Relaxed structures from a DFT study of Co(iPr-amd)2 adsorbed on Si-terminated CoSi2(111) precovered with 0.7 iPr-amd per nm²

They can include metastable forms and reference structures, such as a clean host or a free molecule. Learned potentials proposed many of the starting structures, and made any amorphous part.

A slab (C24Co49H51N6Si96, net moment 2.3 μB), relaxed in rev-vdW-DF2 with the first 72 atoms held:
226
Lattice="13.1029 0 0 -6.5515 11.3475 0 0 0 32.5" pbc="T T F"
Si 4.368 0 6
Si 10.919 0 6
Si 1.092 1.891 6
Si 7.643 1.891 6
Si -2.184 3.783 6
Si 4.368 3.783 6
Si 1.092 5.674 6
Si 7.643 5.674 6
Si -2.184 7.565 6
Si 4.368 7.565 6
Si -5.46 9.456 6
Si 1.092 9.456 6
Co 2.184 0 6.772
Co 8.735 0 6.772
Co -1.092 1.891 6.772
Co 5.46 1.891 6.772
Co 2.184 3.783 6.772
Co 8.735 3.783 6.772
Co -1.092 5.674 6.772
Co 5.459 5.674 6.772
Co -4.368 7.565 6.772
Co 2.184 7.565 6.772
Co -1.092 9.456 6.772
Co 5.459 9.456 6.772
Si 0 0 7.544
Si 6.551 0 7.544
Si 3.276 1.891 7.544
Si 9.827 1.891 7.544
Si 0 3.783 7.544
Si 6.551 3.783 7.544
Si -3.276 5.674 7.544
Si 3.276 5.674 7.544
Si 0 7.565 7.544
Si 6.551 7.565 7.544
Si -3.276 9.456 7.544
Si 3.276 9.456 7.544
Si 2.184 0 9.088
Si 8.735 0 9.088
Si -1.092 1.891 9.088
Si 5.46 1.891 9.088
Si 2.184 3.783 9.088
Si 8.735 3.783 9.088
Si -1.092 5.674 9.088
Si 5.459 5.674 9.088
Si -4.368 7.565 9.088
Si 2.184 7.565 9.088
Si -1.092 9.456 9.088
Si 5.459 9.456 9.088
Co 0 0 9.861
Co 6.551 0 9.861
Co 3.276 1.891 9.861
Co 9.827 1.891 9.861
Co 0 3.783 9.861
Co 6.551 3.783 9.861
Co -3.276 5.674 9.861
Co 3.276 5.674 9.861
Co 0 7.565 9.861
Co 6.551 7.565 9.861
Co -3.276 9.456 9.861
Co 3.276 9.456 9.861
Si 4.368 0 10.633
Si 10.919 0 10.633
Si 1.092 1.891 10.633
Si 7.643 1.891 10.633
Si -2.184 3.783 10.633
Si 4.368 3.783 10.633
Si 1.092 5.674 10.633
Si 7.643 5.674 10.633
Si -2.184 7.565 10.633
Si 4.368 7.565 10.633
Si -5.46 9.456 10.633
Si 1.092 9.456 10.633
Si 6.549 0.008 12.173
Si 13.094 0.009 12.181
Si 3.271 1.893 12.176
Si 9.792 1.88 12.189
Si 0.002 3.768 12.174
Si 6.534 3.77 12.187
Si 3.294 5.642 12.194
Si 9.828 5.653 12.178
Si 0.013 7.56 12.178
Si 6.556 7.576 12.18
Si -3.27 9.498 12.189
Si 3.286 9.467 12.184
Co 1.095 1.891 12.931
Co 10.922 3.751 12.937
Co 1.105 5.658 12.927
Co 7.639 5.668 12.914
Co -2.193 7.566 12.893
Co 4.372 7.566 12.925
Co -5.46 9.475 12.944
Co 1.104 9.467 12.932
Co 4.384 0.05 12.992
Co 10.915 0.013 12.954
Co 7.599 1.889 12.993
Co 4.369 3.739 13.001
Si -1.092 5.663 13.638
Si -1.089 9.457 13.628
Si 2.178 0.01 13.72
Si 8.734 0.009 13.724
Si 2.166 3.771 13.75
Si 8.735 3.777 13.685
Si 5.456 5.669 13.69
Si -4.371 7.574 13.669
Si 2.192 7.559 13.681
Si 5.46 9.468 13.707
Si -1.078 1.881 13.752
Si 5.46 1.894 13.877
Si 1.081 1.877 15.236
Si 1.096 5.656 15.239
Si 7.644 5.694 15.199
Si -2.2 7.553 15.186
Si 4.375 7.578 15.233
Si 1.129 9.474 15.249
Si 4.405 0.049 15.331
Si 10.942 0.022 15.281
Si 7.611 1.872 15.321
Si -2.154 3.734 15.255
Si 4.333 3.745 15.324
Si -5.473 9.484 15.277
Co -1.111 5.662 15.904
Co -1.086 9.436 15.876
Co 2.199 0.003 16.018
Co 8.745 0.034 16.027
Co 8.744 3.765 15.97
Co 5.439 5.663 15.982
Co 2.202 7.564 15.975
Co 8.729 7.561 15.966
Co 5.456 9.478 16.003
Co -1.017 1.868 16.113
Co 2.114 3.771 16.087
Co 5.484 1.896 16.463
Si 0.003 7.545 16.504
Si 6.62 3.885 16.583
Si 9.816 5.662 16.585
Si 6.536 7.546 16.637
Si -3.247 9.425 16.581
Si 3.154 1.889 16.725
Si 3.26 5.683 16.665
Si 3.275 9.455 16.679
Si 9.871 1.924 16.775
Si 0.003 11.233 16.786
Si -0.083 3.882 16.919
Si -6.472 11.322 16.966
Co 11.658 2.072 18.402
H 4.617 3.764 18.372
H -0.284 9.092 18.397
N 5.505 1.921 18.502
N -0.249 11.109 18.593
H -4.384 10.707 18.696
N 6.687 10.885 18.744
N -0.46 3.901 18.777
H 1.441 5.87 18.847
H -0.586 6.548 18.853
H 7.722 8.314 18.922
H -2.338 6.617 18.978
H 1.495 3.319 19.096
H 7.071 3.996 19.128
H 8.525 0.711 19.164
C 5.869 0.875 19.226
C 5.053 3.162 19.186
H 8.64 5.702 19.319
H 1.941 9.614 19.287
C -0.216 9.785 19.257
C -1.518 4.674 19.396
C -1.438 6.173 19.424
C -5.17 10.444 19.427
C 5.524 10.814 19.494
N 11.322 0.534 19.6
H 9.299 2.243 19.604
H 5.68 8.678 19.61
C 0.771 3.935 19.656
C -5.016 8.952 19.739
H -2.318 10.064 19.694
H 3.196 2.227 19.812
C 6.183 4.006 19.778
C 1.364 5.343 19.81
H 5.847 5.052 19.855
H -3.947 8.733 19.852
C 8.994 1.264 19.988
N 10.707 3.967 19.999
H -1.708 8.444 20.046
H 4.081 9.298 20.006
C 1.092 9.432 19.962
C -1.463 9.507 20.1
C 5.156 9.488 20.123
C 3.918 2.964 20.188
H 2.378 5.29 20.225
H 1.088 8.357 20.205
H 3.406 3.922 20.297
C 8.872 5.748 20.394
C 10.184 0.503 20.539
H 1.637 0.993 20.46
H 0.778 5.952 20.512
H -1.365 6.511 20.47
H -3.7 6.684 20.597
C 5.84 0.87 20.738
H 7.594 8.663 20.679
H 3.316 10.814 20.708
C -4.936 11.271 20.691
H 8.261 1.414 20.789
H 6.493 3.674 20.782
H 0.013 2.344 20.939
C 9.659 4.523 20.875
H 7.92 5.792 20.944
H 1.25 9.987 20.899
C 0.508 3.319 21.027
H 8.933 3.701 20.978
H 6.527 0.118 21.129
H 4.834 0.645 21.113
H 6.141 1.84 21.139
H 4.243 2.665 21.19
H 5.388 9.447 21.2
H -1.344 9.762 21.162
H -3.978 10.99 21.156
H -5.728 11.098 21.44
H 1.46 3.187 21.563
H -0.13 3.973 21.641
H 11.018 2.087 21.759
C 10.663 1.057 21.885
H 11.488 0.452 22.293
C 10.228 4.784 22.279
H -2.142 5.606 22.268
H 9.837 1.05 22.613
H 10.715 3.895 22.697
H 9.409 5.077 22.953
